According to transition-state theory on ωB97M-V//r2SCAN+rVV10, the reaction [C7H5O2]* + HfCl4 → Cl* + [C7H5O2]HfCl3* at a full inhibitor layer of benzoic acid (bound by PhCOOH + OH* → C7H5O2* + H2O; 5.0 per nm²), less one molecule per cell, on amorphous HfO2 surface with an OH density of 6.7 nm⁻² (1.19 nm² supercell, gas pressure 10 Pa) (remark: not checked against measurements; an unconfirmed saddle; in the adsorbed product the ligand only bridges to the surface; one patch of a glass that a learned potential made; other bonds change too; the product can fall back, so it assumes a further step that takes 1 s; with estimated vibrations) has a log10 of the net rate per site in s⁻¹, ignoring competing reactions (150 °C) of -7.5, a log10 of the net rate per site in s⁻¹, ignoring competing reactions (250 °C) of -8.7 and a log10 of the net rate per site in s⁻¹, ignoring competing reactions (350 °C) of -9.4.
At the transition-state theory on r2SCAN+rVV10 level, the reaction [C5H6O2]H* + Hf(NEtMe)4 → [C5H6O2]Hf(NEtMe)3* + HNEtMe (Hf(NEtMe)4 = tetrakis(ethylmethylamido)hafnium) at a full inhibitor layer of acetylacetone (enol) (bound by Hacac → C5H7O2* + ½ H2; 2.5 per nm²) on bare Ru(0001) (1.57 nm² cell, gas at 10 Pa) (remark: not checked against measurements; with estimated vibrations) shows a log10 of the prefactor of desorption of the gaseous product in s⁻¹ (250 °C) of 20.3 and a log10 of the rate constant of desorption of the gaseous product in s⁻¹ (250 °C) of 11.4.
According to optB88-vdW//r2SCAN+rVV10, the reaction C6H9* + H2O → BuCCH + OH* at a full inhibitor layer of 1-hexyne (bound by BuCCH → C6H9* + ½ H2; 6.1 per nm²) on bare (111) face of copper (supercell area of 1.48 nm²) (remark: r2SCAN+rVV10 missed its lab check on layers' densities and losses) has a transition-state energy (relative to the separated reactants) of 0.80 eV and a reaction energy (from the separated reactants to the adsorbed products) of 0.23 eV.
According to transition-state theory on ωB97M-V//r2SCAN+rVV10, the reaction O-H* + Ta(NtBu)(NMe2)3 → O-Ta(NtBu)(NMe2)2* + HNMe2 (Ta(NtBu)(NMe2)3 = (tert-butylimido)tris(dimethylamido)tantalum) at a full inhibitor layer of (dimethylamino)trimethylsilane (bound by SiMe3(NMe2) + H* → SiC3H9* + C2H7N; 2.8 per nm²), less one molecule per cell, on amorphous SiO2 surface with an OH density of 4.1 nm⁻² (1.45 nm² supercell, gas pressure 10 Pa) (remark: not checked against measurements; includes a rearrangement of the surface; one patch of a glass that a learned potential made; the slab has a lower form; with estimated vibrations) has a log10 of the net rate per site in s⁻¹, ignoring competing reactions (150 °C) of 4.1, a log10 of the net rate per site in s⁻¹, ignoring competing reactions (250 °C) of 3.5 and a log10 of the net rate per site in s⁻¹, ignoring competing reactions (350 °C) of 2.5.
At the rev-vdW-DF2//r2SCAN+rVV10 level, the reaction Ru(cymene)(chd) → Ru(cymene)* + chd* (Ru(cymene)(chd) = (1,3-cyclohexadiene)(p-cymene)ruthenium) at a full inhibitor layer of bis(dimethylamino)dimethylsilane (bound by SiMe2(NMe2)2 → SiC4H12N* + C2H6N*; 1.1 per nm²) on clean TiN(100) (supercell area of 1.78 nm²) (remark: not checked against measurements; a spectator ligand has slipped on or left its metal; other bonds change too) shows a reaction energy (from the separated reactants to the adsorbed products) of 0.47 eV.
According to rev-vdW-DF2//r2SCAN+rVV10, the reaction Hf(MeCp)2Me(OMe) → Hf(MeCp)2(OMe)* + Me* (Hf(MeCp)2Me(OMe) = methoxo(methyl)bis(methylcyclopentadienyl)hafnium) at a full inhibitor layer of butanethiol (bound by BuSH → C4H9S* + ½ H2; 6.1 per nm²), less one molecule per cell, on bare W(110) (1.48 nm² cell) (remark: not checked against measurements; from a constrained structure, not a true saddle; the reference layer relaxed to a lower form) has a transition-state energy (relative to the separated reactants) of 5.42 eV, an activation barrier (from the adsorbed state) of 6.06 eV and a shift of the transition-state energy by the inhibitor (inhibited less uninhibited surface, each at its best site) of 7.97 eV.
At the transition-state theory on r2SCAN+rVV10 level, the reaction Ru(EtCp)2 → C14H17Ru* + H* (by C-H scission; Ru(EtCp)2 = bis(ethylcyclopentadienyl)ruthenium) at a full inhibitor layer of (dimethylamino)trimethylsilane (bound by SiMe3(NMe2) → SiC5H14N* + ½ H2; 2.0 per nm²), less one molecule per cell, on bare Rh(111) (0.99 nm² cell, gas at 10 Pa) (remark: not checked against measurements; assumes that the H is carried off; crowded by its periodic images; r2SCAN+rVV10's magnetism here may be an artefact; with estimated vibrations) shows a log10 of the net rate per site in s⁻¹, ignoring competing reactions (150 °C) of 4.2, a log10 of the net rate per site in s⁻¹, ignoring competing reactions (250 °C) of 4.0 and a log10 of the net rate per site in s⁻¹, ignoring competing reactions (350 °C) of 3.6.